formula	space group	system	measured	functional	remark	result
Zn₂TeS	P4̄m2, tetragonal	-	-	Stillinger-Weber (force field)	-	maximum zone-centre vibrational frequency of the computational cell 423.3 1/cm; excess enthalpy over a mechanical mixture of F4̄3m ZnTe and F4̄3m ZnS 46.34 meV/atom
FeB-type TiSi	Pnma	(100) surface, 9.7 Å film	bulk TiSi (Pnma): band gap = 0 eV (metallic, no gap)	vdW-DF-C09	-	calculated band gap 0.0 eV
orthorhombic Sb2Se3	Pnma	sheet, 1 layer	Sb2Se3 (Pnma): electron affinity = 4.15 eV	PBE0@PBE	-	electron affinity χ 3.9 eV
HfPtGe2	Pmn21	(100) surface, 5.8 Å film	-	PBE	-	nearest-neighbor distance averaged over all atoms 2.611 angstrom; slab thickness d between the centres of the outermost atoms 4.538 angstrom; min. internuclear distance 2.431 angstrom
Al₃PN₂	Cmc2₁, orthorhombic	-	-	PBE	-	cell volume per atom 13 A^3/atom
BaSnGe₂	Cmcm, orthorhombic	-	-	LDA (VWN)	doubtful: it includes the strain energy of another functional's geometry	excess enthalpy over a mechanical mixture of P63/mmc BaSn₃ and P63/mmc BaGe₃ 30.38 meV/atom
Li₃Mg₂	C2/m, monoclinic	(1 0 0) facet, thickness t = 21.6 Å	-	PBE	-	nearest-neighbor distance averaged over all atoms 2.921 angstrom; slab thickness d between the centres of the outermost atoms 19.27 angstrom; min. internuclear distance 2.888 angstrom
SnSi₄CGe₄	Cm, monoclinic	-	-	LDA	-	DOS near EF (about ±0.4 eV) 0.117 states/eV per atom
ScAlN2	P4/mmm	(110) surface, 8.7 Å film	-	HSE06	-	calculated min. direct gap 2.462 eV
delafossite CuInO2	R-3m	(11-20) surface, 5.0 Å film	-	LDA+U	-	electron affinity χ 4.8 eV
Si₃Ge₂Sn	Imm2, orthorhombic	-	-	MS2	doubtful: it includes the strain energy of another functional's geometry	enthalpy of formation 0.1 eV/atom
InGaSe₂	R3m, rhombohedral	nanosheet, thickness of 4 layers	-	LDA	-	hole effective mass (harmonic mean over directions) 1.205 mₑ